Q: What does CCSD(T)//ωB97X-D3(BJ) give for the gas-phase dissociative ionization e⁻ + Ti(NMe2)(OH)2 → Ti(OH)2 + NMe2⁺ + 2 e⁻ (remark: not checked against measurements; a ground state's spin is unsure; the ion is taken intact, though it has a lower isomer)?
A: The thermochemical threshold E_th(0 K) is 12.69 eV.